LiSbTi₂O₆ (space group R3, rhombohedral) by DFT-PBE (remark: doubtful) => average electron effective mass 2.14 m_e
In2GaAl3P6 (space group P31m) by TPSS => average electron effective mass 0.33 m_e